Simulation summary

Ru4Ti3 (I4/mmm, No. 139) by AM05 → density of states within about 0.2 eV of the Fermi energy 1.019 states/eV per atom
Fe3Ta2Zr (P4/mmm, No. 123) by r2SCAN+SOC → density of states within about 0.2 eV of the Fermi energy 0.643 states/eV per atom, largest on-site spin moment 1.475 μ_B, highest atom-resolved orbital moment mL in absolute value 0.034 μ_B